{"compound": "CuI", "space_group": "P4/nmm", "method": "r²SCAN+D4", "enthalpy of formation [eV per atom]": -0.16, "expt.": "CuI (marshite, F-43m): formation enthalpy -67.8 kJ/mol (298 K)"}
{"compound": "zirconium tribromide (ZrBr₃)", "space_group": "P6₃/mcm", "method": "r²SCAN+rVV10", "enthalpy of formation [eV per atom]": -1.58, "expt.": "formation enthalpy -636 kJ/mol (hexagonal, 298 K)"}
{"compound": "TeF4", "space_group": "P212121", "method": "r2SCAN meta-GGA", "enthalpy of formation [eV per atom]": -2.23, "expt.": "formation enthalpy -1032.2 kJ/mol (298 K)"}
{"compound": "BrCl₆", "space_group": "P622", "method": "r²SCAN+rVV10", "enthalpy of formation [eV per atom]": -0.11}
{"compound": "CdThSe₃", "space_group": "Cmcm", "method": "r2SCAN meta-GGA", "enthalpy of formation [eV per atom]": -1.49}
{"compound": "CaPdP", "space_group": "P-6m2", "method": "DFT (PBEsol)", "enthalpy of formation [eV per atom]": -1.05}
{"compound": "indium vanadate-V", "method": "r²SCAN+rVV10", "enthalpy of formation [eV per atom]": -2.28}
{"compound": "CuInI4", "space_group": "P-43m", "method": "r²SCAN+rVV10", "enthalpy of formation [eV per atom]": -0.28}
{"compound": "Zr₂SiAsSe₂", "space_group": "P-4m2", "method": "r²SCAN+rVV10", "enthalpy of formation [eV per atom]": -1.23}
{"compound": "SrHg3Bi", "space_group": "P1", "method": "r2SCAN meta-GGA", "enthalpy of formation [eV per atom]": -0.38}
{"compound": "CePdN", "space_group": "P4/nmm", "method": "r2SCAN meta-GGA", "enthalpy of formation [eV per atom]": -1.11}
{"compound": "BaBi4GeI4", "space_group": "P2/m", "method": "r²SCAN+rVV10", "enthalpy of formation [eV per atom]": -0.60}
{"compound": "AlSeBr", "space_group": "Pmn2₁", "method": "r²SCAN+rVV10", "enthalpy of formation [eV per atom]": -1.13}
{"compound": "YZn₃N₃", "space_group": "P6₃/mmc", "method": "HSE06 hybrid DFT", "enthalpy of formation [eV per atom]": -0.52}
{"compound": "BaCo₆Ni₆B₆", "space_group": "R-3m", "method": "r2SCAN meta-GGA", "enthalpy of formation [eV per atom]": -0.21}
{"compound": "potassium tetraperoxovanadate (K₃V(O₂)₄)", "space_group": "I-42m", "method": "r²SCAN+rVV10", "enthalpy of formation [eV per atom]": -1.49}
{"compound": "K₂TeSe₃", "space_group": "Pnma", "method": "r²SCAN+rVV10", "enthalpy of formation [eV per atom]": -0.77}
{"compound": "TcMn2B4", "space_group": "Immm", "method": "r2SCAN meta-GGA", "enthalpy of formation [eV per atom]": -0.34}
{"compound": "Sr₆Mg₂(CO₄)(BO₃)₄", "space_group": "Fd-3", "method": "r2SCAN meta-GGA", "enthalpy of formation [eV per atom]": -2.84}
{"compound": "YbRh2", "space_group": "Fd-3m", "method": "r2SCAN meta-GGA", "enthalpy of formation [eV per atom]": -0.64}
{"compound": "YCBr", "space_group": "C2/m", "method": "DFT (PBE)", "enthalpy of formation [eV per atom]": -1.11}
{"compound": "HgScF₃", "space_group": "Pm-3m", "method": "rev-vdW-DF2", "enthalpy of formation [eV per atom]": -3.00}
{"compound": "BNH2", "space_group": "Pmn21", "method": "r²SCAN+rVV10", "enthalpy of formation [eV per atom]": -0.64}
{"compound": "Sc₂SnSe₄", "space_group": "Pnma", "method": "r²SCAN+rVV10", "enthalpy of formation [eV per atom]": -1.52}
{"compound": "PrOsIrB₂", "space_group": "Fdd2", "method": "r2SCAN meta-GGA", "enthalpy of formation [eV per atom]": -0.70}
{"compound": "GaH₂Br₅", "space_group": "P1", "method": "r²SCAN+D4", "enthalpy of formation [eV per atom]": -0.58}
{"compound": "SrTlSn", "space_group": "P63mc", "method": "r2SCAN meta-GGA", "enthalpy of formation [eV per atom]": -0.50}
{"compound": "HfZrO4", "space_group": "P21/c", "method": "r2SCAN meta-GGA", "enthalpy of formation [eV per atom]": -3.76}
{"compound": "Ca2GeAsN2", "space_group": "P4mm", "method": "r2SCAN meta-GGA", "enthalpy of formation [eV per atom]": -0.74}
{"compound": "trirutile Ta₂VO₆", "method": "r2SCAN meta-GGA", "enthalpy of formation [eV per atom]": -2.97}
{"compound": "K₂MgH₂F₂", "space_group": "I4/mmm", "method": "r²SCAN+rVV10", "enthalpy of formation [eV per atom]": -1.90}
{"compound": "KPb₄S₅", "space_group": "I4/m", "method": "DFT (PBEsol)", "enthalpy of formation [eV per atom]": -0.60}